Simulation summary

[DFT (PBEsol)] CuSn3O4 [P4mm]: D(E) averaged from about 0.2 eV below to about 0.2 eV above EF = 0.221 states/eV per atom
[DFT-LDA] NbWO4 [I-4m2], +2.25% axial strain along [100] at fixed cross-section: D(E) averaged from about 0.2 eV below to about 0.2 eV above EF = 0.238 states/eV per atom, ΔE vs. the undeformed cell = 12.22 meV per atom, uniaxial stress σ (positive in tension) = 15.82 GPa
[DFT (PBEsol)] TmSb [P63/mmc] (remark: doubtful: the average over energy may be far from the value at the Fermi level itself, and can even change the other way): D(E) averaged from about 0.2 eV below to about 0.2 eV above EF = 4.199 states/eV per atom
[DFT-LDA] CSi7 [P3m1]: D(E) averaged from about 0.2 eV below to about 0.2 eV above EF = 0.101 states/eV per atom